P63mc CdS(10-10) on Fd-3m Ge(100), fit 2
functional: r²SCAN+rVV10
work of separation: 0.946 J/m²
shortest distance across: 2.35 Å
interface dipole: 0.224 eV

film of orthorhombic Ni2Ge (001) on orthorhombic LiC (101)
functional: r²SCAN+rVV10
remark: this method failed a lab check: work of separation
work of separation: 1.75 J/m²

R-3m NaYS2(0001) on Fm-3m Na2S(111)
functional: r²SCAN+rVV10
work of separation: 0.630 J/m²
shortest distance across: 2.66 Å
interface dipole: -1.19 eV

film of orthorhombic PbZrO3 (100) on cubic CdS (110), lattice match 2
functional: r²SCAN+rVV10
work of separation: 0.599 J/m²
shortest distance across: 2.24 Å
interface dipole: -0.604 eV

film of tetragonal Si3Ge (112) [diamond structure (110)] on orthorhombic Bi2SiO5 (110)
functional: r²SCAN+rVV10
work of separation: 2.11 J/m²
shortest distance across: 1.65 Å
interface dipole: 1.59 eV

film of cubic LaTe (100) on cubic Nb3Ge (100)
functional: r²SCAN+rVV10
work of separation: 1.71 J/m²
shortest distance across: 2.85 Å
contact potential: -1.21 eV

film of rhombohedral Al4C3 (0001) on rhombohedral GeSb2Te4 (0001)
functional: r²SCAN+rVV10
work of separation: 0.390 J/m²
shortest distance across: 3.18 Å
interface dipole: -0.673 eV

Pm-3m K3OI(100) on Pm-3m Rb3AuO(100)
functional: r²SCAN+rVV10
work of separation: 0.532 J/m²
shortest distance across: 2.59 Å
interface dipole: 0.839 eV

film of tetragonal Th2N2Te (101) on hexagonal MoTe2 (0001)
functional: r²SCAN+rVV10
work of separation: 0.448 J/m²
shortest distance across: 3.35 Å
interface dipole: -0.959 eV

P-6m2 MoC(11-20) on R-3c Al2O3(01-12)
functional: r²SCAN+rVV10
remark: this method failed a lab check: work of separation
work of separation: 1.37 J/m²

P-62m Pd2Si(0001) on P63/mmc Nb4AlC3(0001)
functional: r²SCAN+rVV10
work of separation: 4.46 J/m²
shortest distance across: 2.75 Å
contact potential: 0.0475 eV

film of monoclinic BiVO4 (010) on trigonal SrSb2O6 (10-12)
functional: r²SCAN+rVV10
work of separation: 1.07 J/m²
shortest distance across: 2.07 Å
interface dipole: -0.113 eV

P212121 BaGeO3(001) on F-43m InP(100)
functional: r²SCAN+rVV10
work of separation: 0.779 J/m²
shortest distance across: 2.16 Å
interface dipole: -1.65 eV

film of tetragonal WO3 (001) on rhombohedral Bi2Te3 (0001)
functional: r²SCAN+rVV10
work of separation: 0.211 J/m²
shortest distance across: 3.07 Å
interface dipole: 1.02 eV

film of fcc Cu (111) on tetragonal CuGaSe2 (101)
functional: r²SCAN+rVV10
remark: this method failed a lab check: work of separation
work of separation: 1.35 J/m²

film of ε-GaSe (0001) on rhombohedral NaNO3 (0001)
functional: r²SCAN+rVV10
work of separation: 0.142 J/m²
shortest distance across: 3.24 Å
interface dipole: 0.155 eV

film of bcc Mo (111) on trigonal Ge2Sb2Te5 (0001)
functional: r²SCAN+rVV10
remark: this method failed a lab check: work of separation
work of separation: 1.86 J/m²

film of hexagonal MoS2 (0001) on SiO2 (101) [P4_12_12]
functional: r²SCAN+rVV10
work of separation: 0.418 J/m²
shortest distance across: 1.61 Å
interface dipole: -1.94 eV

Pnma BaCu2Se2(001) on R-3c Al2O3(11-23), fit 2
functional: r²SCAN+rVV10
work of separation: 1.25 J/m²
shortest distance across: 1.98 Å
interface dipole: 1.06 eV

Pnma Ca2SiO4(110) on I41/a CaMoO4(101)
functional: r²SCAN+rVV10
work of separation: 1.04 J/m²
shortest distance across: 2.22 Å
interface dipole: -1.34 eV

film of cubic HfO2 (111) on tetragonal Ba2ZrO4 (001)
functional: r²SCAN+rVV10
work of separation: 0.995 J/m²
shortest distance across: 1.98 Å
interface dipole: 2.65 eV

film of hexagonal Zr3Al3C5 (0001) on orthorhombic SrZnO2 (100), lattice match 2
functional: r²SCAN+rVV10
remark: this method failed a lab check: work of separation
work of separation: 1.63 J/m²

Im-3m Na(111) on Pm-3m YB6(111)
functional: r²SCAN+rVV10
work of separation: 0.993 J/m²
shortest distance across: 2.67 Å
contact potential: -1.60 eV

Fm-3m Au(111) on R-3m RbLaO2(0001)
functional: r²SCAN+rVV10
remark: this method failed a lab check: work of separation
work of separation: 0.521 J/m²

film of hexagonal V2AlC (0001) on rhombohedral HgIn (01-12)
functional: r²SCAN+rVV10
work of separation: 3.06 J/m²
shortest distance across: 2.74 Å
contact potential: 0.837 eV

film of delafossite PtCoO2 (0001) on fcc Pd (111)
functional: r²SCAN+rVV10
work of separation: 5.13 J/m²
shortest distance across: 2.75 Å
contact potential: 0.169 eV

film of cubic InP (111)B on trigonal Se (10-10)
functional: r²SCAN+rVV10
work of separation: 0.810 J/m²
shortest distance across: 2.25 Å
interface dipole: -1.05 eV

film of cubic ScAs (100) on orthorhombic Sb2Se3 (100)
functional: r²SCAN+rVV10
remark: this method failed a lab check: work of separation
work of separation: 0.484 J/m²

film of fcc Pt (111) on orthorhombic Cu2GeTe3 (121), lattice match 2
functional: r²SCAN+rVV10
work of separation: 2.06 J/m²
shortest distance across: 2.41 Å
contact potential: 1.51 eV

R-3m NaLuS2(10-14) on Pm-3m SrTiO3(100)
functional: r²SCAN+rVV10
work of separation: 1.69 J/m²
shortest distance across: 2.37 Å
interface dipole: 0.457 eV

film of tetragonal CoPt (100) on monoclinic Sc2Si2O7 (110)
functional: r²SCAN+rVV10
remark: this method failed a lab check: work of separation
work of separation: 1.04 J/m²

film of orthorhombic IrGe (011) on orthorhombic IrSi (011)
functional: r²SCAN+rVV10
work of separation: 3.79 J/m²
shortest distance across: 2.42 Å
contact potential: -0.123 eV